With LDA, we obtain for GeCSi₈ (P1) (remark: doubtful: it includes the strain energy of another functional's geometry) an E_mix (ref. GeSi₄ and CSi₄, both Cm) of 51.29 meV per atom.